hexagonal CsCrF4 (P-62m, hexagonal) was studied in PBE+U, where its total magnetic moment per atom equals 0.17 Bohr magnetons per atom.
MnPtNi6 (Fm-3m) (+1.5% uniaxial strain along [001], other dimensions held) was studied in PBEsol, where its total magnetic moment per atom equals 0.92 Bohr magnetons per atom.
HfZr2VN4 (P4mm) was studied in PBEsol, where its total magnetic moment per atom equals 0.19 Bohr magnetons per atom.
Sr2MnFeO6 (P4/mmm) (+0.75% shear strain between [110] and [001]) was studied in PBE, where its total magnetic moment per atom equals 0.67 Bohr magnetons per atom.
Measurements on Ni (fcc, Fm-3m) find a saturation moment per atom of 0.61 μB (0 K). Within TPSS, Ni (Fm-3m) (spins ferromagnetic) is found to have a total magnetic moment per atom of 0.66 Bohr magnetons per atom.
orthorhombic Y3Fe5Ge (Imma, orthorhombic) was studied in PBE, where its total magnetic moment per atom equals 1.11 Bohr magnetons per atom.
Within PBE, monoclinic Ir2Co5Ni (C2/m, monoclinic) (+1.6% uniaxial strain along [100]) is found to have a total magnetic moment per atom of 1.16 Bohr magnetons per atom.
orthorhombic MnFeCoNi5 (Pmm2, orthorhombic) was studied in revPBE, where its total magnetic moment per atom equals 1.32 Bohr magnetons per atom.
Within vdW-DF-C09, YMn3Nb3Ge6 (P6mm) is found to have a total magnetic moment per atom of 0.45 Bohr magnetons per atom.
monoclinic Li5MnCo4O10 (C2/m, monoclinic) was studied in r2SCAN, where its total magnetic moment per atom equals 0.20 Bohr magnetons per atom.
Within PBE+U, cubic Ba2MnVO6 (Fm-3m, cubic) is found to have a total magnetic moment per atom of 0.40 Bohr magnetons per atom.
Within r2SCAN+rVV10, orthorhombic HfVTi2O8 (Cmmm, orthorhombic) is found to have a total magnetic moment per atom of 0.08 Bohr magnetons per atom.
Measurements on unstrained FeVO3 (phase not stated) find a saturation moment per atom of 0.03 μB (4.2 K, at 11 kG, weak net moment, vibrating coil magnetometer). rhombohedral FeVO3 (R3c, rhombohedral) (+3% biaxial strain in the (0001) plane) was studied in r2SCAN, where its total magnetic moment per atom equals 1.16 Bohr magnetons per atom.
When Co (fcc, Fm-3m) is measured, the saturation moment per atom is 1.7 μB (approximate value). β-Co (spins ferromagnetic) was studied in PBE, where its total magnetic moment per atom equals 1.61 Bohr magnetons per atom.
cubic Zr6Co6CuZn16 (Fm-3m, cubic) was studied in PBE, where its total magnetic moment per atom equals 0.08 Bohr magnetons per atom.
Co3Pd2Ni3 (Pm) (+1% biaxial strain in the (001) plane) was studied in PBE, where its total magnetic moment per atom equals 1.02 Bohr magnetons per atom.
Within optB86b-vdW, hexagonal WVS4 (P-6m2, hexagonal) (+4.5% shear strain between [0001] and [11-20]) is found to have a total magnetic moment per atom of 0.12 Bohr magnetons per atom.
Within r2SCAN, monoclinic BaInCrF7 (C2/c, monoclinic) is found to have a total magnetic moment per atom of 0.00 Bohr magnetons per atom.
Within LDA, CsCl-type MnHg (Pm-3m) (+3% biaxial strain in the (111) plane) is found to have a total magnetic moment per atom of 0.00 Bohr magnetons per atom.
In experiments on Fe (bct, I4/mmm), the saturation moment per atom is 2.2 μB (40 K, 0.8 nm film on MgO(001), Au capped, polarised neutron reflection). tetragonal Fe (I4/mmm, tetragonal) (-1% biaxial strain in the (100) plane) was studied in PBEsol, where its total magnetic moment per atom equals 0.00 Bohr magnetons per atom.
rhombohedral MnS (R-3m, rhombohedral) was studied in MS2, where its total magnetic moment per atom equals 0.00 Bohr magnetons per atom.
trigonal Ni3ZnTa2O9 (P3c1, trigonal) was studied in r2SCAN, where its total magnetic moment per atom equals 0.00 Bohr magnetons per atom.
orthorhombic Mn2FePtNi12 (Pmmm, orthorhombic) (-2% biaxial strain in the (010) plane) was studied in PBEsol (remark: doubtful), where its total magnetic moment per atom equals 1.01 Bohr magnetons per atom.
Ti2AgCu3Al2 (Pm) (-4.5% biaxial strain in the (010) plane, other dimensions held) was studied in PBE, where its total magnetic moment per atom equals 0.00 Bohr magnetons per atom.
Within RPBE, tetragonal NiFe7N2 (P4/mmm, tetragonal) is found to have a total magnetic moment per atom of 1.83 Bohr magnetons per atom.
Within PBE+U, tetragonal Fe2ReO6 (P4_2/mnm, tetragonal) is found to have a total magnetic moment per atom of 0.00 Bohr magnetons per atom.
Within PBE+D3(BJ), hexagonal CuMgO2 (P-6m2, hexagonal) is found to have a total magnetic moment per atom of 0.08 Bohr magnetons per atom.
monoclinic KFeCl4 (P2_1/c, monoclinic) (spins alternating (010) planes) was studied in PBE0, where its total magnetic moment per atom equals 0.00 Bohr magnetons per atom.
V4SeTe7 (P3m1) was studied in optB88-vdW, where its total magnetic moment per atom equals 0.30 Bohr magnetons per atom.
Within PBEsol, RuRh (Pm-3m) (remark: doubtful) is found to have a total magnetic moment per atom of 0.27 Bohr magnetons per atom.
orthorhombic MnCoF2Cl2 (Cmmm, orthorhombic) was studied in PBE, where its total magnetic moment per atom equals 0.33 Bohr magnetons per atom.
In experiments on CoFe (Pm-3m), the saturation moment per atom is 2.35 μB (CsCl type (B2), atomically ordered). Within r2SCAN+rVV10, B2 CoFe is found to have a total magnetic moment per atom of 2.41 Bohr magnetons per atom.